DFT results

Q: What does r2SCAN with semicore states give for an In atom (bonded to 6 O at 2.10 to 2.28 Å) in amorphous In-Zn oxide (In:Zn = 1:2) (defect-free, quenched sample 5) (remark: such values missed their lab check, which had only other elements; a learned potential made the glass; the sign means little, as η is near 1)?
A: The quadrupole coupling C_Q of ¹¹⁵In is -127 MHz.

Q: What does r2SCAN-D4//ωB97X-D3(BJ) give for the gas-phase oxidative addition RhCl(CO) + H2S → RhH(SH)Cl(CO) (remark: the same calculation in ωB97M-V missed its lab check on activation energies)?
A: The activation enthalpy at 298 K (from separated reactants, triplet path) is -4.3 kJ/mol.

Q: What does LAK on r2SCAN geometries give for an In atom (bonded to 5 O at 2.07 to 2.36 Å) in amorphous oxide of In and Ga in the atomic ratio 3:1 (defect-free, melt-quenched sample 5) (remark: such values missed their lab check, which had only other elements; a learned potential made the glass)?
A: The quadrupole coupling C_Q of ¹¹⁵In is 257 MHz.

Q: What does DFT-HSE06 give for Tc on Ti's site in tetragonal SrTiO3 in I4/mcm (net spin 1 μB at charge +2 and 2 μB at charge +1) (remark: depends on the cell's size; may include a distortion of the host itself)?
A: The mass-weighted displacement ΔQ between the charge states (+2/+1) is 1.79 amu^½ Å and the largest displacement of an atom between the charge states (+2/+1) is 0.10 Å.

Q: What does RPBE//rev-vdW-DF2 give for AlClI<sub>2</sub>* → AlI<sub>2</sub>* + Cl* on Al/Cu-terminated θ-CuAl<sub>2</sub>(101)?
A: The activation barrier from the adsorbed reactant is 0.18 eV and the energy of the transition state relative to the gas-phase reactant is -0.75 eV.

Q: What does DFT-r2SCAN give for an O atom (bonded to 2 In and 2 Zn; 2.87 Å from the defect) at interstitial H (charge -1; as H on metal; nearest metals In at 1.9 Å, In at 2.0 Å, Zn at 2.5 Å, Zn at 2.8 Å and In at 3.0 Å) in amorphous oxide of In and Zn in the atomic ratio 2:1 (remark: such values missed their lab check; a learned potential made the glass; usually not the lowest form at this charge)?
A: The quadrupole coupling C_Q of ¹⁷O is -1.68 MHz and the field-gradient asymmetry η is 0.46.

Task: estimate the harmonic transition-state theory on r2SCAN+rVV10//rev-vdW-DF2 result for the formation of Cp_ads and H_ads from CpH_ads on the Al/Ru-terminated RuAl(110) slab (remark: the same calculation in rev-vdW-DF2 missed its lab check on barriers; the slab's lower magnetic state isn't used).
Answer: log10 of the forward rate constant in s⁻¹ (200 °C) 10.6, log10 of the forward rate constant in s⁻¹ (300 °C) 11.0, log10 of the forward rate constant in s⁻¹ (400 °C) 11.3, log10 of the backward rate constant in s⁻¹ (300 °C, per site at unit coverages) 4.9 and log10 of the reaction probability per collision from the gas (300 °C) 0.0

Task: estimate the HSE06 ΔSCF on r2SCAN+rVV10 geometries result for an N atom (in C6H17N3Zr; bonded to 2 C and Zr; N-C 1.44 to 1.45 Å, N-Zr 2.04 Å; one of 2 alike) of the adsorbed product of the step O-Zr(NMe2)3* + H → O-Zr(NMe2)2(NMeCH2)* + H2 (earlier: Zr(NMe2)4 binds at O-H and loses NMe2 as HNMe2) on α-cristobalite SiO2(101) with 4.9 single silanols per nm² (coverage 0.61 per nm²) (remark: not checked against measurements; the product may have lower forms).
Answer: core-level N 1s binding-energy shift (relative to N bonded to 2 C and Zr in gaseous Zr(NMe2)4) 0.24 eV

Task: estimate the harmonic transition-state theory on rev-vdW-DF2 result for the Ir(211) surface step HCOOH(a) → COOH(a) + H(a) (1.6 MeCp/nm² preadsorbed) (in-plane cell area 1.82 nm²) (remark: this method missed its lab check on clean surfaces' barriers).
Answer: log10 of the forward rate constant in s⁻¹ (200 °C) 11.5, log10 of the forward rate constant in s⁻¹ (300 °C) 11.7, log10 of the forward rate constant in s⁻¹ (400 °C) 11.8 and log10 of the backward rate constant in s⁻¹ (300 °C, per site at unit coverages) 2.1

Task: estimate the DFT-r2SCAN result for an In atom (bonded to 5 O; 3.28 Å from the defect) at an O vacancy holding one H (charge -1; as H on metal; the missing O was bonded to 3 In; nearest metals In at 1.7 Å, In at 1.7 Å, In at 2.2 Å, Zn at 3.1 Å and Zn at 3.3 Å) in low-density a-InGaZnO<sub>4</sub> model with ρ = 4.75 g·cm⁻³ (remark: not checked against measurements; a learned potential made the glass; it may ionize in a larger cell; metals trap two of the electrons, and in HSE06 such forms are almost never as stable as charge +1; without the cell's charged background, about 0.2 eV higher per unit of positive charge; with the core hole its sign may differ).
Answer: initial-state In 1s binding-energy shift (relative to its element's mean in the defect-free film) -0.03 eV and initial-state In 1s binding-energy shift (relative to the same atom without the defect) -0.26 eV

Q: What does LC-ωPBE-D3(BJ)/SMD//B3LYP-D4 give for the aqueous cleavage of the Ge-Ge bond of GeH2(GeH3)-GeH3 (a cluster model of germanium) by HF (no further explicit waters, etchant at 1 mol/L, direct path with no adduct) (remark: this method missed its lab check; ωB97M-V's barriers for Ge and SiGe are far above those from measured etch rates)?
A: The Gibbs energy barrier at 25 °C (largest rise from the reactants or any minimum reached first) is 195.8 kJ/mol and the log10 of the Eyring rate per bond in s⁻¹ (25 °C, 1 mol/L of etchant) is -21.5.

Q: What does r2SCAN+rVV10 give for an MFM capacitor at V = 0 (film: Pca21 Hf<sub>0.5</sub>Zr<sub>0.5</sub>O<sub>2</sub> (111), both electrodes: Ru (0001)) (6 cation planes thick, ordered alloy, hcp Ru strained to fit the film, abrupt single-domain model, polarization counted from cubic fluorite, with Mg in place of all the outermost cations and 1 O removed for each outermost cation at its top interface) (remark: not checked against measurements; such voltages were far off in lab checks, mostly with the wrong sign)?
A: The built-in voltage (top electron barrier minus bottom, at zero displacement field) is 0.78 V.

Task: estimate the DFT-r2SCAN result for zirconium nitride (ZrN) in Fm-3m, no. 225 ((111) biaxial tension, equal in-plane strains, zero out-of-plane normal stress) (remark: past the first instability in r2SCAN).
Answer: mean in-plane true stress (at 12% biaxial strain) 40.6 GPa, mean in-plane true stress (at 14% biaxial strain) 44.0 GPa, mean in-plane true stress (at 16% biaxial strain) 46.3 GPa, mean in-plane true stress (at 17.2% biaxial strain) 46.8 GPa, mean in-plane true stress (at 18% biaxial strain) 46.8 GPa and mean in-plane true stress (at 19% biaxial strain) 45.3 GPa

Task: estimate the r2SCAN+rVV10 result for wurtzite Al0.75Sc0.25N with Si on 6.25% of the cation sites and compensating vacancies on 2.08% of the cation sites ((0001) film at -1% biaxial strain, one quasi-random Al32Sc12Si3N48 cell, lowest unconstrained path found for polarization reversal in 48 formula units) (remark: not checked against measurements).
Answer: switching barrier 72.0 meV per formula unit

Task: estimate the HSE06-D3(BJ)//r2SCAN+rVV10 result for the reaction OH* + H2S → SH* + H2O (surface group's replacement) on hydroxylated (111) surface of bixbyite-type In<sub>2</sub>O<sub>3</sub>, bearing 3.4 bridging OH groups per square nanometre (A = 1.78 nm² per surface cell) (remark: not checked against measurements; the product isn't quite the equation's).
Answer: reaction energy (from the separated reactants to the separated products) -0.80 eV, reaction energy (from the separated reactants to the adsorbed products, before desorption) -1.20 eV and desorption energy of the gaseous product 0.40 eV

Q: What does r2SCAN+rVV10 give for one Y atom on suspended single-layer 1H-MoSe<sub>2</sub> with two adjacent Se2 double vacancies, each an empty column (remark: this method missed its lab check; the highest hop lies on one face, not in the crossing)?
A: The energy relative to the free atom (at the transition state for passing through) is -5.34 eV, the energy relative to bulk Y (at the transition state for passing through) is -1.00 eV and the energy relative to an adatom on the pristine sheet (at the transition state for passing through) is -3.18 eV.

Q: What does TASK on r2SCAN geometries give for diamond-cubic Ge (Fd-3m) with 3.12% of its atoms replaced by Be (1.4×10²¹ cm⁻³) (periodic dopants in charge state q = 0, undoped lattice parameters from r2SCAN, w/o SOC, CB edge taken as E<sub>c</sub>(L)) (remark: not checked against measurements)?
A: The number of free holes per dopant is 2.

Q: What does DD-RSH-CAM give for the Pd<sub>i</sub> defect in zinc-blende gallium antimonide in F-43m, no. 216?
A: The distance from the Pd atom to its nearest neighbour, Ga (charge 0) is 2.53 Å.

Task: estimate the optB88-vdW//rev-vdW-DF2 result for HCOOH* → HCOO* + H* on Ru(0001) precovered with 5.9 CO/nm² (in-plane cell area 1.02 nm²) (remark: the same calculation in rev-vdW-DF2 missed its lab check on clean surfaces' barriers).
Answer: activation barrier from the adsorbed reactant 0.36 eV, reverse activation barrier from the separately adsorbed products 1.30 eV and energy of the transition state less that on the clean surface, both relative to the gas -0.04 eV

Task: estimate the r2SCAN on r2SCAN+rVV10 geometries result for a P atom (bonded to 3 O and C) of intact adsorbed BuPO3H2 on hydroxylated (001) face of anatase-phase TiO<sub>2</sub> bearing 4.7 terminal OH groups per square nanometer (surface coverage 0.78 nm⁻²) (remark: the real surface's full reconstruction is left out).
Answer: Bader charge of P (ground state) 3.52 e, Bader charge of P (with the core hole, counting its charge) 2.81 e and adsorbate's gain of Bader electrons with the core hole (which overstates the charge transfer) 0.19

Q: What does harmonic transition-state theory on r2SCAN+rVV10//rev-vdW-DF2 give for the surface reaction AlH(hfac)(ads) → AlH(ads) + hfac(ads) on Cu(111) (hfac: hexafluoroacetylacetonate) (remark: the same calculation in rev-vdW-DF2 missed its lab check on barriers; a much lower path may exist)?
A: The log10 of the forward rate constant in s⁻¹ (200 °C) is -10.8, the log10 of the forward rate constant in s⁻¹ (300 °C) is -6.7, the log10 of the forward rate constant in s⁻¹ (400 °C) is -3.8 and the log10 of the backward rate constant in s⁻¹ (300 °C, per site at unit coverages) is 6.8.

Task: estimate the RPBE//r2SCAN+rVV10 result for the reaction NH2* + MeOH → OMe* + NH3 (surface group's replacement) on GaN(10-10), with one NH2 on each top Ga and one H on each top N (0.99 nm² cell) (remark: not checked against measurements).
Answer: adsorption energy before reaction (negative if bound) -0.11 eV, reaction energy (from the separated reactants to the separated products) -0.28 eV, reaction energy (from the separated reactants to the adsorbed products, before desorption) -0.11 eV and desorption energy of the gaseous product -0.17 eV

Task: estimate the r2SCAN on HSE06 geometries result for Cd on Ga's site next to O on P's site in zinc-blende GaP in F-43m (charge -1, spin 1/2, about C3v symmetry, nucleus: P with 4 Ga at 2.36 to 2.40 Å, 2.4 Å from the atom with the most spin, mean of 6 alike) (remark: this charge is never the stable one; probably depends on the cell's size; the isotropic part lacks core polarization).
Answer: isotropic ³¹P hyperfine coupling a 56.1 MHz and axial ³¹P hyperfine coupling b (A∥ = a + 2b) 4.55 MHz

Q: What does r2SCAN+rVV10 give for Al,H-codoped polar orthorhombic ZrO<sub>2</sub> (Pca2₁) with Al on 6.25% of cation sites and H on 3.12% of anion sites (unstressed, disorder represented by a single Zr<sub>30</sub>Al<sub>2</sub>O<sub>62</sub>H<sub>2</sub> quasirandom cell)?
A: The mean Bader charge of Al is 2.60 e, the mean Bader charge of Zr is 2.68 e, the mean Bader charge of O is -1.36 e and the mean Bader charge of H is -0.60 e.